rhombohedral BeCs₄P₂(101̄0) surface (R3̄m, #166), thickness t = 5.2 Å / HSE06 / ionisation energy 1.45 eV
monoclinic Pd₂S₃Se(100) surface (P2₁, #4), thickness t = 5.8 Å / rev-vdW-DF2 / ionisation energy 5.42 eV
monoclinic O₃RuTi(110) surface (P2₁/m, #11), thickness t = 10.8 Å / HSE06 / ionisation energy 5.53 eV
monoclinic AsGa₂InSb₂(010) surface (Cm, #8), thickness t = 4.3 Å / HSEsol / ionisation energy 5.36 eV
orthorhombic LaO₂(100) surface (Immm, #71), thickness t = 11.1 Å / r2SCAN / ionisation energy 3.70 eV
orthorhombic AsFrLi₂(010) surface (Pmmn, #59), thickness t = 17.6 Å / r2SCAN+D3(BJ)+SOC / ionisation energy 2.64 eV
Al2BAs3 (Imm2), (010) surface, 11.4 Å film / r2SCAN / ionisation energy 4.82 eV
tetragonal KNa₂O₄V(100) surface (I4̄2m, #121), thickness t = 5.7 Å / r2SCAN / ionisation energy 6.16 eV
tetragonal FePtSb₂Ti₂(110) surface (I4̄2d, #122), thickness t = 6.4 Å / HISS / ionisation energy 4.79 eV
monoclinic HNa₂PZn(100) surface (P2₁/m, #11), thickness t = 6.0 Å / PBEsol / ionisation energy 2.16 eV
orthorhombic AlCrSe₃ (Cmc2₁, #36), ultrathin sheet, 1L / r2SCAN / ionisation energy 6.06 eV
monoclinic Ge₂SeTe(010) surface (Cm, #8), thickness t = 6.1 Å / LAK / ionisation energy 5.05 eV
trigonal Al₂Mg₂S₃Te₂ (P3̄m1, #164), ultrathin sheet, 2 monolayers / r2SCAN+rVV10 / ionisation energy 5.55 eV
Sr2Pb (Pnma), (001) surface, 15.1 Å film / HSE06 / ionisation energy 2.61 eV
In2Sb4Te9 (Cm), sheet, 1 layer / sX-LDA (remark: doubtful) / ionisation energy 5.54 eV
RbSnCl2I (P-1), (110) surface, 4.6 Å film / PBEsol / ionisation energy 6.09 eV